DFT results

crystal; system; method; average Se 3d5/2 screening shift [eV]
monoclinic digallium triselenide; element: Se; DFT (r2SCAN); 0.67